Computed values

DFT-PBEsol run on (111)-oriented bcc indium metal surface, 14.3 Å thick layer finished: work function φ = 4.04 eV; vs lab value: In (phase not stated): work function 4.12 eV (polycrystal or average over low-index faces)
DFT-PBEsol run on (001)-oriented rock salt hafnium(III) nitride surface (Fm3̄m), 6.8 Å thick layer finished: work function φ = 2.38 eV; vs lab value: HfN (Fm-3m): work function 3.7 eV
DFT-PBEsol run on (101̄0)-oriented C14 ZrMn₂ surface (P6₃/mmc), 8.4 Å thick layer finished: work function φ = 3.58 eV
DFT (LDA) run on (112̄0)-oriented ZrSiC₂ surface (R3m), 4.9 Å thick layer finished: work function φ = 3.86 eV
DFT-PBEsol run on ZrSnTe (P4/nmm), (100) surface, 4.1 Å film finished: work function φ = 4.42 eV
vdW-DF2 run on (010)-oriented TiNbSi₂ surface (Immm), 6.7 Å thick layer finished: work function φ = 3.74 eV
DFT-PBEsol run on NbN, (11-20) film, about 8 Å thick, with Ta for the outermost Nb finished: work function φ = 4.24 eV
DFT (LDA) run on 1T-titanium(IV) selenide, nanosheet, layer number N = 1 finished: work function φ = 5.43 eV
DFT-PBEsol run on (010)-oriented C54 titanium digermanide surface, 6.4 Å thick layer finished: work function φ = 4.64 eV
DFT-PBEsol run on Sn2GeS2Se4, As substituting for Se (site 1 of 4) in a sheet, 12.5% As (remark: doubtful) finished: work function φ = 4.88 eV
DFT-PBEsol run on (100)-oriented TaV surface (Cmmm), 4.8 Å thick layer finished: work function φ = 3.72 eV
DFT-PBEsol run on (110)-oriented Ti₂CN surface (P4/mmm), 6.4 Å thick layer finished: work function φ = 3.62 eV
DFT-PBE run on (112̄0)-oriented NiCuIn surface (P3m1), 6.3 Å thick layer finished: work function φ = 4.37 eV
WC run on sodium zinc antimonide (NaZnSb), slab model of the (100) surface, ≈11-Å-thick layer finished: work function φ = 3.54 eV
DFT-PBE run on palladium ditelluride (PdTe₂) (Pa3̄), (001) facet, 13.5 Å thick layer (remark: doubtful: the k-mesh, or the interpolation on it, may be too coarse) finished: work function φ = 4.54 eV
DFT (LDA) run on (111)-oriented L12 PtNi₃ surface, 8.4 Å thick layer finished: work function φ = 5.58 eV